crystal  space group  system  method  lattice parameter a [Å]  c-axis length [Å]  density ρ [g/cc]  average nearest-neighbour interatomic distance [Å]  smallest first-neighbour distance of selenium [Å]  maximum distance from Se to its first-shell neighbors [Å]
Cd4HgSSe4  R3m  at 4 GPa  DFT-PBEsol  4.188  51.25  6.386  2.552  2.574  2.592